DFT results

| Formula | Space group | Functional | Average DOS within approximately ±0.2 eV of the Fermi level [states/eV per atom] |
|---|---|---|---|
| cubic Nb6MnAl | Pm-3 | HISS | 0.387 |